Calculated properties

La₂Pd₄Ga₃Al in P4̄m2, no. 115, neutral v_Pd defect (site 3 of 3), 30-atom cell, chemical potentials of the pure elements by MS0 (remark: doubtful: it includes the strain energy of another functional's geometry) → E_f 2.54 eV
GeAsSe, P_As defect in a sheet, 1 of 12 replaced by DFT-LDA (remark: doubtful: it includes the strain energy of another functional's geometry) → energy of substitution 0.08 eV
HfZr₃WC₅ in R3m, no. 160, neutral Hf_Zr defect (site 2 of 3), 30-atom cell, chemical potentials of the pure elements by HSE06 hybrid DFT (remark: doubtful: it includes the strain energy of another functional's geometry) → E_f -0.20 eV
Ru₅Pt₂ in Immm, no. 71, (010) face, 9.5-Å-thick slab by DFT (PBEsol) → work function 5.17 eV
Nb4O5 in P42/nmc, Zr substituting for Nb, 1 in 16 by DFT (PBEsol) → DOS within ~0.4 eV of E_F 0.349 states/eV per atom
ferroelectric LiNbO₃ in R3c, no. 161, Ir_Nb defect, 1 of 8 replaced by PET-OMat-S (machine-learned potential) → energy of substitution 7.50 eV
Y₂SbTe in P4/mmm, no. 123, (110) face, 15.3-Å-thick slab by HISS+SOC → work function 3.07 eV
HfTi₅Nb₂N₈ in I4/mmm, no. 139, neutral Nᵢ defect, 32-atom cell, chemical potentials of the pure elements by DFT (PBEsol) → E_f 3.41 eV
Nb₂Mo₆CN₇ in P3m1, no. 156, Bi_Mo defect (site 2 of 6), 4.17% Bi doping by r2SCAN meta-GGA (remark: doubtful: the cells may differ in a second way, such as a distortion that only some of them made, so their differences needn't come from the stated change) → DOS within ~0.4 eV of E_F 0.293 states/eV per atom
Ti₂PtSi₂ in P4/mbm, no. 127, neutral Bᵢ defect, 30-atom simulation cell by r2SCAN meta-GGA → DOS within ~0.4 eV of E_F 0.494 states/eV per atom
thortveitite-type Sc₂Ge₂O₇, C_Ge defect, 1 of 6 replaced by r2SCAN+D3(BJ) (remark: doubtful: it includes the strain energy of another functional's geometry) → energy of substitution 3.26 eV
Hf₄CuZn in P4/mcc, no. 124, (101) face, 3.9-Å-thick slab by HSE06 hybrid DFT (remark: doubtful: it includes the strain energy of another functional's geometry) → surface formation energy 1.84 J/m^2
Hf₂CrMn₃ in R3̄m, no. 166 by DFT-LDA → magnetization M 0.23 Bohr magnetons per atom
Ca₂Zn₂S₃O in Pmm2, no. 25 by MACE-MPA-0 (machine-learned potential) → highest Γ-point phonon frequency of the simulation cell 331.4 cm^-1
Ni₂Se₃ in R3̄c, no. 167, (0001) face, 5.2-Å-thick slab by HSE06 hybrid DFT → calculated electronic band gap 0.00 eV
CaLa₂As₂ in P4/mbm, no. 127, (100) face, 8.0-Å-thick slab by DFT (PBEsol) → work function 3.12 eV